Q: What does optB88-vdW//rev-vdW-DF2 give for Al(CH3CH(CH2)CH3)2(dmap) adsorbed on Al-terminated Ni2Al3(10-11) (dmap: 1-dimethylamino-2-propoxide) (remark: the same calculation in rev-vdW-DF2 missed its lab check on binding energies)?
A: The harmonic free energy of adsorption at 10 Pa (200 °C) is -0.62 eV, the harmonic free energy of adsorption at 10 Pa (300 °C) is -0.31 eV and the harmonic free energy of adsorption at 10 Pa (400 °C) is 0.01 eV.